Relaxed structures from a DFT study of CoAl (Pm-3m); under a constant hydrostatic pressure of 4 GPa, in tension along [100]

They can include metastable forms, forms that only their symmetry keeps from distorting, and reference structures, such as a clean host or a free molecule. Many lattices were held, and may come from another functional.

The crystal (CoAl), relaxed in r2SCAN with its tensile strain held at 1% and its other strains free, under a hydrostatic pressure of 4 GPa:
{"group": "P4/mmm", "cell": {"a": 2.794, "c": 2.83}, "sites": [["Al", "1d", 0.5, 0.5, 0.5], ["Co", "1a", 0, 0, 0]]}

The crystal (CoAl), relaxed in r2SCAN with its tensile strain held at 2.5% and its other strains free, under a hydrostatic pressure of 4 GPa:
{"group": "P4/mmm", "cell": {"a": 2.782, "c": 2.872}, "sites": [["Al", "1d", 0.5, 0.5, 0.5], ["Co", "1a", 0, 0, 0]]}

The crystal (CoAl), relaxed in r2SCAN with its tensile strain held at 5% and its other strains free, under a hydrostatic pressure of 4 GPa:
{"group": "P4/mmm", "cell": {"a": 2.762, "c": 2.942}, "sites": [["Al", "1d", 0.5, 0.5, 0.5], ["Co", "1a", 0, 0, 0]]}

The crystal (CoAl), relaxed in r2SCAN with its tensile strain held at 7.5% and its other strains free, under a hydrostatic pressure of 4 GPa:
{"group": "P4/mmm", "cell": {"a": 2.741, "c": 3.012}, "sites": [["Al", "1d", 0.5, 0.5, 0.5], ["Co", "1a", 0, 0, 0]]}

The crystal (CoAl), relaxed in r2SCAN with its tensile strain held at 10% and its other strains free, under a hydrostatic pressure of 4 GPa:
{"group": "P4/mmm", "cell": {"a": 2.72, "c": 3.082}, "sites": [["Al", "1d", 0.5, 0.5, 0.5], ["Co", "1a", 0, 0, 0]]}

The crystal (CoAl), relaxed in r2SCAN with its tensile strain held at 12.5% and its other strains free, under a hydrostatic pressure of 4 GPa:
{"group": "P4/mmm", "cell": {"a": 2.701, "c": 3.152}, "sites": [["Al", "1d", 0.5, 0.5, 0.5], ["Co", "1a", 0, 0, 0]]}

The crystal (CoAl), relaxed in r2SCAN with its tensile strain held at 15% and its other strains free, under a hydrostatic pressure of 4 GPa:
{"group": "P4/mmm", "cell": {"a": 2.681, "c": 3.222}, "sites": [["Al", "1d", 0.5, 0.5, 0.5], ["Co", "1a", 0, 0, 0]]}

The crystal (CoAl), relaxed in r2SCAN with its tensile strain held at 17.5% and its other strains free, under a hydrostatic pressure of 4 GPa:
{"group": "P4/mmm", "cell": {"a": 2.66, "c": 3.292}, "sites": [["Al", "1d", 0.5, 0.5, 0.5], ["Co", "1a", 0, 0, 0]]}

The crystal (CoAl), relaxed in r2SCAN with its tensile strain held at 20% and its other strains free, under a hydrostatic pressure of 4 GPa:
{"group": "P4/mmm", "cell": {"a": 2.639, "c": 3.362}, "sites": [["Al", "1d", 0.5, 0.5, 0.5], ["Co", "1a", 0, 0, 0]]}

The crystal (CoAl), relaxed in r2SCAN with its tensile strain held at 22.5% and its other strains free, under a hydrostatic pressure of 4 GPa:
{"group": "P4/mmm", "cell": {"a": 2.619, "c": 3.432}, "sites": [["Al", "1d", 0.5, 0.5, 0.5], ["Co", "1a", 0, 0, 0]]}

The crystal (CoAl), relaxed in r2SCAN with its tensile strain held at 25% and its other strains free, under a hydrostatic pressure of 4 GPa:
{"group": "P4/mmm", "cell": {"a": 2.602, "c": 3.502}, "sites": [["Al", "1d", 0.5, 0.5, 0.5], ["Co", "1a", 0, 0, 0]]}

The crystal (CoAl), relaxed in r2SCAN with its tensile strain held at 27.5% and its other strains free, under a hydrostatic pressure of 4 GPa:
{"group": "P4/mmm", "cell": {"a": 2.585, "c": 3.572}, "sites": [["Al", "1d", 0.5, 0.5, 0.5], ["Co", "1a", 0, 0, 0]]}

The crystal (CoAl), relaxed in r2SCAN with its tensile strain held at 30% and its other strains free, under a hydrostatic pressure of 4 GPa:
{"group": "P4/mmm", "cell": {"a": 2.57, "c": 3.642}, "sites": [["Al", "1d", 0.5, 0.5, 0.5], ["Co", "1a", 0, 0, 0]]}

The crystal (CoAl), relaxed in r2SCAN with its tensile strain held at 32.5% and its other strains free, under a hydrostatic pressure of 4 GPa:
{"group": "P4/mmm", "cell": {"a": 2.557, "c": 3.712}, "sites": [["Al", "1d", 0.5, 0.5, 0.5], ["Co", "1a", 0, 0, 0]]}

The crystal (CoAl), relaxed in r2SCAN with its tensile strain held at 35% and its other strains free, under a hydrostatic pressure of 4 GPa:
{"group": "P4/mmm", "cell": {"a": 2.546, "c": 3.783}, "sites": [["Al", "1d", 0.5, 0.5, 0.5], ["Co", "1a", 0, 0, 0]]}

The crystal (CoAl), relaxed in r2SCAN with its tensile strain held at 37.5% and its other strains free, under a hydrostatic pressure of 4 GPa:
{"group": "P4/mmm", "cell": {"a": 2.536, "c": 3.853}, "sites": [["Al", "1d", 0.5, 0.5, 0.5], ["Co", "1a", 0, 0, 0]]}

The crystal (CoAl), relaxed in r2SCAN with its tensile strain held at 40% and its other strains free, under a hydrostatic pressure of 4 GPa:
{"group": "P4/mmm", "cell": {"a": 2.527, "c": 3.923}, "sites": [["Al", "1d", 0.5, 0.5, 0.5], ["Co", "1a", 0, 0, 0]]}

The crystal (CoAl), relaxed in r2SCAN with its tensile strain held at 42.5% and its other strains free, under a hydrostatic pressure of 4 GPa:
{"group": "P4/mmm", "cell": {"a": 2.521, "c": 3.993}, "sites": [["Al", "1d", 0.5, 0.5, 0.5], ["Co", "1a", 0, 0, 0]]}

The crystal (CoAl), relaxed in r2SCAN with its tensile strain held at 45% and its other strains free, under a hydrostatic pressure of 4 GPa:
{"group": "P4/mmm", "cell": {"a": 2.512, "c": 4.063}, "sites": [["Al", "1d", 0.5, 0.5, 0.5], ["Co", "1a", 0, 0, 0]]}

The crystal (CoAl), relaxed in r2SCAN with its tensile strain held at 47.5% and its other strains free, under a hydrostatic pressure of 4 GPa:
{"group": "P4/mmm", "cell": {"a": 2.507, "c": 4.133}, "sites": [["Al", "1d", 0.5, 0.5, 0.5], ["Co", "1a", 0, 0, 0]]}

The crystal (CoAl), relaxed in r2SCAN with its tensile strain held at 50% and its other strains free, under a hydrostatic pressure of 4 GPa:
{"group": "P4/mmm", "cell": {"a": 2.5, "c": 4.203}, "sites": [["Al", "1d", 0.5, 0.5, 0.5], ["Co", "1a", 0, 0, 0]]}

The crystal (CoAl), relaxed in r2SCAN with its tensile strain held at 52.5% and its other strains free, under a hydrostatic pressure of 4 GPa:
{"group": "P4/mmm", "cell": {"a": 2.495, "c": 4.273}, "sites": [["Al", "1d", 0.5, 0.5, 0.5], ["Co", "1a", 0, 0, 0]]}

The crystal (CoAl), relaxed in r2SCAN with its tensile strain held at 55% and its other strains free, under a hydrostatic pressure of 4 GPa:
{"group": "P4/mmm", "cell": {"a": 2.488, "c": 4.343}, "sites": [["Al", "1d", 0.5, 0.5, 0.5], ["Co", "1a", 0, 0, 0]]}

The crystal (CoAl), relaxed in r2SCAN with its tensile strain held at 57.5% and its other strains free, under a hydrostatic pressure of 4 GPa:
{"group": "P4/mmm", "cell": {"a": 2.484, "c": 4.413}, "sites": [["Al", "1d", 0.5, 0.5, 0.5], ["Co", "1a", 0, 0, 0]]}

The crystal (CoAl), relaxed in r2SCAN with its tensile strain held at 60% and its other strains free, under a hydrostatic pressure of 4 GPa:
{"group": "P4/mmm", "cell": {"a": 2.479, "c": 4.483}, "sites": [["Al", "1d", 0.5, 0.5, 0.5], ["Co", "1a", 0, 0, 0]]}

The crystal (CoAl), relaxed in r2SCAN with its tensile strain held at 62.5% and its other strains free, under a hydrostatic pressure of 4 GPa:
{"group": "P4/mmm", "cell": {"a": 2.476, "c": 4.553}, "sites": [["Al", "1d", 0.5, 0.5, 0.5], ["Co", "1a", 0, 0, 0]]}

The crystal (CoAl), relaxed in r2SCAN with its tensile strain held at 65% and its other strains free, under a hydrostatic pressure of 4 GPa:
{"group": "P4/mmm", "cell": {"a": 2.471, "c": 4.623}, "sites": [["Al", "1d", 0.5, 0.5, 0.5], ["Co", "1a", 0, 0, 0]]}

The crystal (CoAl), relaxed in r2SCAN with its tensile strain held at 67.5% and its other strains free, under a hydrostatic pressure of 4 GPa:
{"group": "P4/mmm", "cell": {"a": 2.467, "c": 4.693}, "sites": [["Al", "1d", 0.5, 0.5, 0.5], ["Co", "1a", 0, 0, 0]]}

The crystal (CoAl), relaxed in r2SCAN with its tensile strain held at 70% and its other strains free, under a hydrostatic pressure of 4 GPa:
{"group": "P4/mmm", "cell": {"a": 2.463, "c": 4.763}, "sites": [["Al", "1d", 0.5, 0.5, 0.5], ["Co", "1a", 0, 0, 0]]}

The crystal (CoAl), relaxed in PBEsol with its tensile strain held at 1% and its other strains free, under a hydrostatic pressure of 4 GPa:
{"group": "P4/mmm", "cell": {"a": 2.797, "c": 2.834}, "sites": [["Al", "1d", 0.5, 0.5, 0.5], ["Co", "1a", 0, 0, 0]]}

The crystal (CoAl), relaxed in PBEsol with its tensile strain held at 2.5% and its other strains free, under a hydrostatic pressure of 4 GPa:
{"group": "P4/mmm", "cell": {"a": 2.783, "c": 2.876}, "sites": [["Al", "1d", 0.5, 0.5, 0.5], ["Co", "1a", 0, 0, 0]]}

The crystal (CoAl), relaxed in PBEsol with its tensile strain held at 5% and its other strains free, under a hydrostatic pressure of 4 GPa:
{"group": "P4/mmm", "cell": {"a": 2.76, "c": 2.946}, "sites": [["Al", "1d", 0.5, 0.5, 0.5], ["Co", "1a", 0, 0, 0]]}

The crystal (CoAl), relaxed in PBEsol with its tensile strain held at 7.5% and its other strains free, under a hydrostatic pressure of 4 GPa:
{"group": "P4/mmm", "cell": {"a": 2.739, "c": 3.016}, "sites": [["Al", "1d", 0.5, 0.5, 0.5], ["Co", "1a", 0, 0, 0]]}

The crystal (CoAl), relaxed in PBEsol with its tensile strain held at 10% and its other strains free, under a hydrostatic pressure of 4 GPa:
{"group": "P4/mmm", "cell": {"a": 2.718, "c": 3.086}, "sites": [["Al", "1d", 0.5, 0.5, 0.5], ["Co", "1a", 0, 0, 0]]}

The crystal (CoAl), relaxed in PBEsol with its tensile strain held at 12.5% and its other strains free, under a hydrostatic pressure of 4 GPa:
{"group": "P4/mmm", "cell": {"a": 2.696, "c": 3.156}, "sites": [["Al", "1d", 0.5, 0.5, 0.5], ["Co", "1a", 0, 0, 0]]}

The crystal (CoAl), relaxed in PBEsol with its tensile strain held at 15% and its other strains free, under a hydrostatic pressure of 4 GPa:
{"group": "P4/mmm", "cell": {"a": 2.673, "c": 3.226}, "sites": [["Al", "1d", 0.5, 0.5, 0.5], ["Co", "1a", 0, 0, 0]]}

The crystal (CoAl), relaxed in PBEsol with its tensile strain held at 17.5% and its other strains free, under a hydrostatic pressure of 4 GPa:
{"group": "P4/mmm", "cell": {"a": 2.653, "c": 3.296}, "sites": [["Al", "1d", 0.5, 0.5, 0.5], ["Co", "1a", 0, 0, 0]]}

The crystal (CoAl), relaxed in PBEsol with its tensile strain held at 20% and its other strains free, under a hydrostatic pressure of 4 GPa:
{"group": "P4/mmm", "cell": {"a": 2.633, "c": 3.367}, "sites": [["Al", "1d", 0.5, 0.5, 0.5], ["Co", "1a", 0, 0, 0]]}

The crystal (CoAl), relaxed in PBEsol with its tensile strain held at 22.5% and its other strains free, under a hydrostatic pressure of 4 GPa:
{"group": "P4/mmm", "cell": {"a": 2.615, "c": 3.437}, "sites": [["Al", "1d", 0.5, 0.5, 0.5], ["Co", "1a", 0, 0, 0]]}

The crystal (CoAl), relaxed in PBEsol with its tensile strain held at 25% and its other strains free, under a hydrostatic pressure of 4 GPa:
{"group": "P4/mmm", "cell": {"a": 2.597, "c": 3.507}, "sites": [["Al", "1d", 0.5, 0.5, 0.5], ["Co", "1a", 0, 0, 0]]}

The crystal (CoAl), relaxed in PBEsol with its tensile strain held at 27.5% and its other strains free, under a hydrostatic pressure of 4 GPa:
{"group": "P4/mmm", "cell": {"a": 2.582, "c": 3.577}, "sites": [["Al", "1d", 0.5, 0.5, 0.5], ["Co", "1a", 0, 0, 0]]}

The crystal (CoAl), relaxed in PBEsol with its tensile strain held at 30% and its other strains free, under a hydrostatic pressure of 4 GPa:
{"group": "P4/mmm", "cell": {"a": 2.567, "c": 3.647}, "sites": [["Al", "1d", 0.5, 0.5, 0.5], ["Co", "1a", 0, 0, 0]]}

The crystal (CoAl), relaxed in PBEsol with its tensile strain held at 32.5% and its other strains free, under a hydrostatic pressure of 4 GPa:
{"group": "P4/mmm", "cell": {"a": 2.556, "c": 3.717}, "sites": [["Al", "1d", 0.5, 0.5, 0.5], ["Co", "1a", 0, 0, 0]]}

The crystal (CoAl), relaxed in PBEsol with its tensile strain held at 35% and its other strains free, under a hydrostatic pressure of 4 GPa:
{"group": "P4/mmm", "cell": {"a": 2.545, "c": 3.787}, "sites": [["Al", "1d", 0.5, 0.5, 0.5], ["Co", "1a", 0, 0, 0]]}

The crystal (CoAl), relaxed in PBEsol with its tensile strain held at 37.5% and its other strains free, under a hydrostatic pressure of 4 GPa:
{"group": "P4/mmm", "cell": {"a": 2.536, "c": 3.858}, "sites": [["Al", "1d", 0.5, 0.5, 0.5], ["Co", "1a", 0, 0, 0]]}

The crystal (CoAl), relaxed in PBEsol with its tensile strain held at 40% and its other strains free, under a hydrostatic pressure of 4 GPa:
{"group": "P4/mmm", "cell": {"a": 2.527, "c": 3.928}, "sites": [["Al", "1d", 0.5, 0.5, 0.5], ["Co", "1a", 0, 0, 0]]}

The crystal (CoAl), relaxed in PBEsol with its tensile strain held at 42.5% and its other strains free, under a hydrostatic pressure of 4 GPa:
{"group": "P4/mmm", "cell": {"a": 2.52, "c": 3.998}, "sites": [["Al", "1d", 0.5, 0.5, 0.5], ["Co", "1a", 0, 0, 0]]}

The crystal (CoAl), relaxed in PBEsol with its tensile strain held at 45% and its other strains free, under a hydrostatic pressure of 4 GPa:
{"group": "P4/mmm", "cell": {"a": 2.512, "c": 4.068}, "sites": [["Al", "1d", 0.5, 0.5, 0.5], ["Co", "1a", 0, 0, 0]]}

The crystal (CoAl), relaxed in PBEsol with its tensile strain held at 47.5% and its other strains free, under a hydrostatic pressure of 4 GPa:
{"group": "P4/mmm", "cell": {"a": 2.507, "c": 4.138}, "sites": [["Al", "1d", 0.5, 0.5, 0.5], ["Co", "1a", 0, 0, 0]]}

The crystal (CoAl), relaxed in PBEsol with its tensile strain held at 50% and its other strains free, under a hydrostatic pressure of 4 GPa:
{"group": "P4/mmm", "cell": {"a": 2.5, "c": 4.208}, "sites": [["Al", "1d", 0.5, 0.5, 0.5], ["Co", "1a", 0, 0, 0]]}

The crystal (CoAl), relaxed in PBEsol with its tensile strain held at 52.5% and its other strains free, under a hydrostatic pressure of 4 GPa:
{"group": "P4/mmm", "cell": {"a": 2.495, "c": 4.278}, "sites": [["Al", "1d", 0.5, 0.5, 0.5], ["Co", "1a", 0, 0, 0]]}

The crystal (CoAl), relaxed in PBEsol with its tensile strain held at 55% and its other strains free, under a hydrostatic pressure of 4 GPa:
{"group": "P4/mmm", "cell": {"a": 2.489, "c": 4.348}, "sites": [["Al", "1d", 0.5, 0.5, 0.5], ["Co", "1a", 0, 0, 0]]}

The crystal (CoAl), relaxed in PBEsol with its tensile strain held at 57.5% and its other strains free, under a hydrostatic pressure of 4 GPa:
{"group": "P4/mmm", "cell": {"a": 2.484, "c": 4.419}, "sites": [["Al", "1d", 0.5, 0.5, 0.5], ["Co", "1a", 0, 0, 0]]}

The crystal (CoAl), relaxed in PBEsol with its tensile strain held at 60% and its other strains free, under a hydrostatic pressure of 4 GPa:
{"group": "P4/mmm", "cell": {"a": 2.48, "c": 4.489}, "sites": [["Al", "1d", 0.5, 0.5, 0.5], ["Co", "1a", 0, 0, 0]]}

The crystal (CoAl), relaxed in PBEsol with its tensile strain held at 65% and its other strains free, under a hydrostatic pressure of 4 GPa:
{"group": "P4/mmm", "cell": {"a": 2.47, "c": 4.629}, "sites": [["Al", "1d", 0.5, 0.5, 0.5], ["Co", "1a", 0, 0, 0]]}

The crystal (CoAl), relaxed in PBEsol with its tensile strain held at 67.5% and its other strains free, under a hydrostatic pressure of 4 GPa:
{"group": "P4/mmm", "cell": {"a": 2.466, "c": 4.699}, "sites": [["Al", "1d", 0.5, 0.5, 0.5], ["Co", "1a", 0, 0, 0]]}

The crystal (CoAl), relaxed in PBEsol with its tensile strain held at 70% and its other strains free, under a hydrostatic pressure of 4 GPa:
{"group": "P4/mmm", "cell": {"a": 2.462, "c": 4.769}, "sites": [["Al", "1d", 0.5, 0.5, 0.5], ["Co", "1a", 0, 0, 0]]}

The crystal (CoAl), relaxed in PBEsol with its tensile strain held at 62.5% and its other strains free, under a hydrostatic pressure of 4 GPa:
{"group": "P4/mmm", "cell": {"a": 2.475, "c": 4.559}, "sites": [["Al", "1d", 0.5, 0.5, 0.5], ["Co", "1a", 0, 0, 0]]}

The crystal (CoAl), relaxed in RPBE with its tensile strain held at 1% and its other strains free, under a hydrostatic pressure of 4 GPa:
{"group": "P4/mmm", "cell": {"a": 2.843, "c": 2.88}, "sites": [["Al", "1d", 0.5, 0.5, 0.5], ["Co", "1a", 0, 0, 0]]}

The crystal (CoAl), relaxed in RPBE with its tensile strain held at 2.5% and its other strains free, under a hydrostatic pressure of 4 GPa:
{"group": "P4/mmm", "cell": {"a": 2.829, "c": 2.923}, "sites": [["Al", "1d", 0.5, 0.5, 0.5], ["Co", "1a", 0, 0, 0]]}

The crystal (CoAl), relaxed in RPBE with its tensile strain held at 5% and its other strains free, under a hydrostatic pressure of 4 GPa:
{"group": "P4/mmm", "cell": {"a": 2.806, "c": 2.994}, "sites": [["Al", "1d", 0.5, 0.5, 0.5], ["Co", "1a", 0, 0, 0]]}

The crystal (CoAl), relaxed in RPBE with its tensile strain held at 7.5% and its other strains free, under a hydrostatic pressure of 4 GPa:
{"group": "P4/mmm", "cell": {"a": 2.784, "c": 3.066}, "sites": [["Al", "1d", 0.5, 0.5, 0.5], ["Co", "1a", 0, 0, 0]]}

The crystal (CoAl), relaxed in RPBE with its tensile strain held at 10% and its other strains free, under a hydrostatic pressure of 4 GPa:
{"group": "P4/mmm", "cell": {"a": 2.763, "c": 3.137}, "sites": [["Al", "1d", 0.5, 0.5, 0.5], ["Co", "1a", 0, 0, 0]]}

The crystal (CoAl), relaxed in RPBE with its tensile strain held at 12.5% and its other strains free, under a hydrostatic pressure of 4 GPa:
{"group": "P4/mmm", "cell": {"a": 2.741, "c": 3.208}, "sites": [["Al", "1d", 0.5, 0.5, 0.5], ["Co", "1a", 0, 0, 0]]}

The crystal (CoAl), relaxed in RPBE with its tensile strain held at 15% and its other strains free, under a hydrostatic pressure of 4 GPa:
{"group": "P4/mmm", "cell": {"a": 2.719, "c": 3.28}, "sites": [["Al", "1d", 0.5, 0.5, 0.5], ["Co", "1a", 0, 0, 0]]}

The crystal (CoAl), relaxed in RPBE with its tensile strain held at 17.5% and its other strains free, under a hydrostatic pressure of 4 GPa:
{"group": "P4/mmm", "cell": {"a": 2.698, "c": 3.351}, "sites": [["Al", "1d", 0.5, 0.5, 0.5], ["Co", "1a", 0, 0, 0]]}

The crystal (CoAl), relaxed in RPBE with its tensile strain held at 20% and its other strains free, under a hydrostatic pressure of 4 GPa:
{"group": "P4/mmm", "cell": {"a": 2.677, "c": 3.422}, "sites": [["Al", "1d", 0.5, 0.5, 0.5], ["Co", "1a", 0, 0, 0]]}

The crystal (CoAl), relaxed in RPBE with its tensile strain held at 22.5% and its other strains free, under a hydrostatic pressure of 4 GPa:
{"group": "P4/mmm", "cell": {"a": 2.659, "c": 3.493}, "sites": [["Al", "1d", 0.5, 0.5, 0.5], ["Co", "1a", 0, 0, 0]]}

The crystal (CoAl), relaxed in RPBE with its tensile strain held at 25% and its other strains free, under a hydrostatic pressure of 4 GPa:
{"group": "P4/mmm", "cell": {"a": 2.642, "c": 3.565}, "sites": [["Al", "1d", 0.5, 0.5, 0.5], ["Co", "1a", 0, 0, 0]]}

The crystal (CoAl), relaxed in RPBE with its tensile strain held at 27.5% and its other strains free, under a hydrostatic pressure of 4 GPa:
{"group": "P4/mmm", "cell": {"a": 2.626, "c": 3.636}, "sites": [["Al", "1d", 0.5, 0.5, 0.5], ["Co", "1a", 0, 0, 0]]}

The crystal (CoAl), relaxed in RPBE with its tensile strain held at 30% and its other strains free, under a hydrostatic pressure of 4 GPa:
{"group": "P4/mmm", "cell": {"a": 2.611, "c": 3.707}, "sites": [["Al", "1d", 0.5, 0.5, 0.5], ["Co", "1a", 0, 0, 0]]}

The crystal (CoAl), relaxed in RPBE with its tensile strain held at 32.5% and its other strains free, under a hydrostatic pressure of 4 GPa:
{"group": "P4/mmm", "cell": {"a": 2.6, "c": 3.779}, "sites": [["Al", "1d", 0.5, 0.5, 0.5], ["Co", "1a", 0, 0, 0]]}

The crystal (CoAl), relaxed in RPBE with its tensile strain held at 35% and its other strains free, under a hydrostatic pressure of 4 GPa:
{"group": "P4/mmm", "cell": {"a": 2.589, "c": 3.85}, "sites": [["Al", "1d", 0.5, 0.5, 0.5], ["Co", "1a", 0, 0, 0]]}

The crystal (CoAl), relaxed in RPBE with its tensile strain held at 37.5% and its other strains free, under a hydrostatic pressure of 4 GPa:
{"group": "P4/mmm", "cell": {"a": 2.58, "c": 3.921}, "sites": [["Al", "1d", 0.5, 0.5, 0.5], ["Co", "1a", 0, 0, 0]]}

The crystal (CoAl), relaxed in RPBE with its tensile strain held at 40% and its other strains free, under a hydrostatic pressure of 4 GPa:
{"group": "P4/mmm", "cell": {"a": 2.572, "c": 3.992}, "sites": [["Al", "1d", 0.5, 0.5, 0.5], ["Co", "1a", 0, 0, 0]]}

The crystal (CoAl), relaxed in RPBE with its tensile strain held at 42.5% and its other strains free, under a hydrostatic pressure of 4 GPa:
{"group": "P4/mmm", "cell": {"a": 2.564, "c": 4.064}, "sites": [["Al", "1d", 0.5, 0.5, 0.5], ["Co", "1a", 0, 0, 0]]}

The crystal (CoAl), relaxed in RPBE with its tensile strain held at 45% and its other strains free, under a hydrostatic pressure of 4 GPa:
{"group": "P4/mmm", "cell": {"a": 2.558, "c": 4.135}, "sites": [["Al", "1d", 0.5, 0.5, 0.5], ["Co", "1a", 0, 0, 0]]}

The crystal (CoAl), relaxed in RPBE with its tensile strain held at 47.5% and its other strains free, under a hydrostatic pressure of 4 GPa:
{"group": "P4/mmm", "cell": {"a": 2.55, "c": 4.206}, "sites": [["Al", "1d", 0.5, 0.5, 0.5], ["Co", "1a", 0, 0, 0]]}

The crystal (CoAl), relaxed in RPBE with its tensile strain held at 50% and its other strains free, under a hydrostatic pressure of 4 GPa:
{"group": "P4/mmm", "cell": {"a": 2.546, "c": 4.278}, "sites": [["Al", "1d", 0.5, 0.5, 0.5], ["Co", "1a", 0, 0, 0]]}

The crystal (CoAl), relaxed in RPBE with its tensile strain held at 52.5% and its other strains free, under a hydrostatic pressure of 4 GPa:
{"group": "P4/mmm", "cell": {"a": 2.539, "c": 4.349}, "sites": [["Al", "1d", 0.5, 0.5, 0.5], ["Co", "1a", 0, 0, 0]]}

The crystal (CoAl), relaxed in RPBE with its tensile strain held at 55% and its other strains free, under a hydrostatic pressure of 4 GPa:
{"group": "P4/mmm", "cell": {"a": 2.535, "c": 4.42}, "sites": [["Al", "1d", 0.5, 0.5, 0.5], ["Co", "1a", 0, 0, 0]]}

The crystal (CoAl), relaxed in RPBE with its tensile strain held at 57.5% and its other strains free, under a hydrostatic pressure of 4 GPa:
{"group": "P4/mmm", "cell": {"a": 2.529, "c": 4.491}, "sites": [["Al", "1d", 0.5, 0.5, 0.5], ["Co", "1a", 0, 0, 0]]}

The crystal (CoAl), relaxed in RPBE with its tensile strain held at 60% and its other strains free, under a hydrostatic pressure of 4 GPa:
{"group": "P4/mmm", "cell": {"a": 2.526, "c": 4.563}, "sites": [["Al", "1d", 0.5, 0.5, 0.5], ["Co", "1a", 0, 0, 0]]}

The crystal (CoAl), relaxed in RPBE with its tensile strain held at 65% and its other strains free, under a hydrostatic pressure of 4 GPa:
{"group": "P4/mmm", "cell": {"a": 2.517, "c": 4.705}, "sites": [["Al", "1d", 0.5, 0.5, 0.5], ["Co", "1a", 0, 0, 0]]}

The crystal (CoAl), relaxed in RPBE with its tensile strain held at 67.5% and its other strains free, under a hydrostatic pressure of 4 GPa:
{"group": "P4/mmm", "cell": {"a": 2.512, "c": 4.777}, "sites": [["Al", "1d", 0.5, 0.5, 0.5], ["Co", "1a", 0, 0, 0]]}

The crystal (CoAl), relaxed in RPBE with its tensile strain held at 70% and its other strains free, under a hydrostatic pressure of 4 GPa:
{"group": "P4/mmm", "cell": {"a": 2.508, "c": 4.848}, "sites": [["Al", "1d", 0.5, 0.5, 0.5], ["Co", "1a", 0, 0, 0]]}

The crystal (CoAl), relaxed in RPBE with its tensile strain held at 62.5% and its other strains free, under a hydrostatic pressure of 4 GPa:
{"group": "P4/mmm", "cell": {"a": 2.521, "c": 4.634}, "sites": [["Al", "1d", 0.5, 0.5, 0.5], ["Co", "1a", 0, 0, 0]]}
